At the optPBE-vdW level, orthorhombic TaPd2 in Immm (+3.6% biaxial strain parallel to (001), zero out-of-plane strain) (remark: doubtful: the average over energy may be far from the value at the Fermi level itself, and can even change the other way) shows a D(E) averaged from about 0.2 eV below to about 0.2 eV above E_F of 0.663 states/eV per atom.

At the HSE06 level, full-Heusler LiRhGa2 shows a D(E) averaged from about 0.2 eV below to about 0.2 eV above E_F of 0.290 states/eV per atom and an average Fermi velocity of 10.62 10⁵ m/s.

According to revTPSS, tetragonal BaSb2O6 in P4/mmm has a D(E) averaged from about 0.2 eV below to about 0.2 eV above E_F of 0.220 states/eV per atom.

According to r2SCAN+D3(BJ)-ATM, TiPd2Cd in P4/mmm (on the lattice of TiPd2In) has a D(E) averaged from about 0.2 eV below to about 0.2 eV above E_F of 0.856 states/eV per atom and an average Fermi velocity of 3.168 10⁵ m/s.